- tetragonal SrTiO3(001) with TiO2 termination, initially bare, after uptake of 14.9 HCl/nm², A = 1.21 nm² per surface cell: RPBE//r2SCAN+rVV10 (remark: a rebuilt layer, which a real surface needn't reach) shift of the vacuum level from the unmodified surface (against the potential deep in the slab) 2.48 eV
- surface-hydroxylated bixbyite Y2O3(111) (3.1 × 10¹⁴ bridging OH/cm²) after HCl uptake of 3.1 × 10¹⁴ cm⁻², A = 1.94 nm² per surface cell: rev-vdW-DF2//r2SCAN+rVV10 (remark: a rebuilt layer, which a real surface needn't reach) shift of the vacuum level from the unmodified surface (against the potential deep in the slab) 0.85 eV